GW (G₀W₀@PBEsol) gives GaO$_{3}$Sc [#194] (cell parameters taken from ScInO$_{3}$) a theoretical smallest direct gap of 2.610 eV. SevenNet-l3i5 (machine-learned potential) gives Pb₂HfNbO₆ [Fm3̄m] an energy of formation of -2.22 eV per atom. DFT-PBEsol predicts that AsMnRu$_{2}$ [#123] (spiral magnetic structure, 120° turn angle) has a density of states within about 0.4 eV of the Fermi level of 0.730 states/eV per atom and a largest spin moment on one atom of 3.129 μB. DFT (r2SCAN) predicts that Fe$_{2}$InSi [#123] (spins antiparallel between neighbouring (100) planes) has a density of states within about 0.4 eV of the Fermi level of 0.697 states/eV per atom, a largest spin moment on one atom of 1.874 μB and an energy relative to the ferromagnetic start of 28.44 meV per Fe atom.